Simulation summary

We ran r²SCAN on V<sub>5</sub>NiSi<sub>2</sub> [P-4m2] and found that its calculated bandgap energy is 0.00 eV.

We ran DD-RSH-CAM on ordered Na<sub>0.5</sub>Li<sub>0.5</sub>SnCl<sub>3</sub> [R3] and found that its calculated bandgap energy is 4.87 eV.

When ZnAs<sub>2</sub>Te [R3m] is calculated with BEEF-vdW (remark: doubtful: the gap is so narrow that the bands may be inverted), the m<sub>e</sub>* is 0.15 m_e.

When Ge<sub>3</sub>SeTe<sub>2</sub> [P-3m1] is calculated with evGW0@PBEsol, the calculated bandgap energy is 0.29 eV.